DFT results

Compound, Space group, Case, Theory, Remark, Maximum change in position of a host atom [Å]
Nb4WCr3N4, No. 99, "V_Cr^{×} (site 3 of 3), 48-site supercell", DFT-r2SCAN, -, 0.055
Sn2Ge2SSe7, No. 156, "Sn_i^{×}, 36-site supercell", r²SCAN+D3(BJ), -, 0.368
SrW4O12, No. 229, "C_i^{×}, 34-site supercell", DFT-r2SCAN, doubtful: the cell's symmetry or starting geometry may have kept it from a lower structure, 0.011
Cs5Br3I2, No. 12, "F_i^{×}, 30-site supercell", DFT-r2SCAN, -, 0.570
Rb2KMnF6, No. 87, "V_F^{×} (6-fold site), 30-site supercell", DFT-r2SCAN, -, 0.176
LaAgOSe, No. 129, "He_i^{×}, 32-site supercell", DFT-r2SCAN, -, 0.140
Hf2Sn2S5Se3, No. 156, "Hf_i^{×}, 48-site supercell", r²SCAN+D3(BJ), -, 0.130
Cd3Hg4ZnS8, No. 6, "Cu_i^{×}, 32-site supercell", DFT-r2SCAN, -, 0.674
La2Cr2C3, No. 12, "N_i^{×}, 28-site supercell", DFT-r2SCAN, -, 0.169
RbO8, C2/m, "neutral Rb vacancy, 36-atom cell", DFT-PBEsol, -, 0.252
Ge2STe, No. 9, "O_i^{×}, 32-site supercell", DFT-PBEsol, -, 1.663
Cd5HgSSe5, No. 146, "Cd_i^{×}, 24-site supercell", DFT-r2SCAN, -, 2.681
BaMnS2O8, No. 148, "Cu_i^{×}, 36-site supercell", DFT-HSE06, -, 0.548
inverse perovskite Ca3TlN, -, "Ca_i^{×}, 40-site supercell", DFT-r2SCAN, -, 1.261
ZrTaMo14, No. 65, "He_i^{×}, 32-site supercell", DFT-r2SCAN, -, 0.141
SnGe6Si9, No. 6, "H_i^{×}, 32-site supercell", DFT-r2SCAN, -, 0.583
Nb6Mn3O11, P-3m1, "neutral Ar interstitial, 40-atom cell", DFT-r2SCAN, not the ground state, 1.767
BaZrWN4, P21/m, "neutral N vacancy (site 2 of 3), 28-atom cell", DFT-HSE06, -, 0.258
V6RhPd, No. 200, "C_i^{×}, 32-site supercell", DFT-r2SCAN, -, 0.406
Ni6BSi2, P31m, "neutral B-on-Ni antisite (12-fold site), 27-atom cell", DFT-r2SCAN, -, 0.397
Sr2CoO2Cl2, No. 139, "H_i^{×}, 35-site supercell", DFT-r2SCAN, -, 0.261
Zr8ZnN4, P-1, "neutral Zn interstitial, 26-atom cell", DFT-r2SCAN, -, 1.046
La2Pd3AlSi4, No. 115, "H_i^{×}, 40-site supercell", DFT-r2SCAN, -, 0.074
ZnN6, No. 1, "Cl_i^{×}, 28-site supercell", DFT-r2SCAN, doubtful: a reported test of magnetic order or of stability may not show what is said of it, 1.662
Ba2Pt6GaGe, No. 166, "Pt_i^{×}, 30-site supercell", DFT-r2SCAN, -, 1.071
BeHg6Te7, No. 146, "Te_i^{×}, 28-site supercell", DFT-r2SCAN, -, 1.631
ZrPd9Sb2, P4/mmm, "neutral O interstitial, 24-atom cell", DFT-r2SCAN, -, 0.357
FeCo4Pt5, Pmmm, "neutral H interstitial, 40-atom cell", DFT-r2SCAN, -, 0.073
ZrCuAl, No. 187, "B_i^{×}, 36-site supercell", DFT-r2SCAN, -, 0.207
MgMnO2, No. 12, "Li_i^{×}, 32-site supercell", DFT-r2SCAN, -, 0.346
In3AlPAs3, No. 6, "In_i^{×}, 32-site supercell", DFT-r2SCAN, -, 0.244
rock-salt strontium monosulfide, -, "H_i^{×}, 32-site supercell", DFT-r2SCAN, -, 0.058